α-cristobalite SiO2(101) terminated by 4.9 non-geminal single silanol groups per nm², reaction O-SiMe3* + ZnEt2 → O-ZnEt* + SiMe3Et (inhibitor's displacement; following O-H* + SiMe3(NMe2) → O-SiMe3* + HNMe2; the grafted Si is bonded to one O of the surface), in-plane supercell area 1.63 nm² by rev-vdW-DF2//r²SCAN+rVV10 (remark: not checked against measurements) => forward reaction barrier from the adsorbed state 2.02 eV, E_TS − E(separated reactants) 1.44 eV, E_a,rev (from adsorbed products) 1.75 eV, overall reaction barrier, maximum energy rise from any state to a subsequent state, including product desorption 2.02 eV